PBEsol run on Ta2O5 (Pbam), -1% biaxial strain in the (001) plane finished: first-shell O bond distance (max.) = 2.034 Å, strain perpendicular to the (001) plane = -0.351 %
PBE run on CrNbO4 (Cmcm), on the lattice of CrVO4 finished: mean nearest-neighbour distance = 1.861 Å, ⟨dNN⟩ (Nb site, 4-fold coordination) = 1.857 Å
PBEsol run on SnGe4SeTe4 (R3m), uniaxial strain ∥ [0001]: +0.75% finished: energy relative to the unstrained structure = 0.185 meV atom⁻¹, uniaxial normal stress (compression negative) = 0.330 GPa
PBE run on Ba3CaP2O (P4/mmm) finished: near-Fermi-level density of states (DOS, window half-width ≈ 0.2 eV) = 0.219 states/eV per atom